Simulation summary

rev-vdW-DF2//r2SCAN+rVV10 gives the etch step (*O)3Si(NH2) + H2O(g) → (*O)2Si(NH2)(OH) + *OH (H2O breaking the Si-O back bond) on α-cristobalite SiO2(101) with 4.9 single silanols per nm² (1.63 nm² cell) (remark: r2SCAN+rVV10 missed its lab check on barriers) an E_act (adsorbed reactants → TS) of 1.70 eV.

HSE06-D3(BJ)//r2SCAN+rVV10 predicts that the etch step (*Ge)GeHCl2 + H2O(g) → *GeH + GeHCl2(OH)(g) (H2O breaking the last Ge-Ge back bond) on H-terminated Ge(111) (one H per surface Ge atom) (A_cell = 1.25 nm²) (remark: r2SCAN+rVV10 missed its lab check on barriers) has an E_act (adsorbed reactants → TS) of 1.99 eV, a saddle-point energy relative to the separated-reactant asymptote of 1.75 eV and an energy barrier for the back reaction from the adsorbed product complex of 1.38 eV.